With DFT-LDA, we obtain for TiSiC₂ (P4̄m2) (P = 5 GPa) a calculated lowest direct bandgap of 0.291 eV. With GW (G₀W₀@r2SCAN), we obtain for BeZnTe₂ (I4̄2d) a calculated lowest direct bandgap of 3.032 eV.